Calculated properties

Compound & Case & Theory & Result \\
\hline
intermediate in the aqueous cleavage of the B-O bond of B(OH)F-OSi(OH)3 (a cluster model of borosilicate glass) by H3PO4 with H3O⁺ & 3 further explicit waters, etchant at 1 mol/L, its parts already together, associative path; at this point: adduct & B3LYP-D4/C-PCM & B–O_LG distance (LG: leaving group) 1.469 Å \\
transition state of the gas-phase ligand exchange Ir(acac)(cod) + BCl3 → Ir(cod)Cl + BCl2OC(CH3)(CHC(CH3)(O)) & singlet path, step 2 of 2; acac: acetylacetonate, cod: 1,5-cyclooctadiene & ωB97X-D3(BJ) & r(B–O) for the bond made in the reaction 1.38 Å; Mayer bond order of the B–O bond formed in the reaction 1.26 \\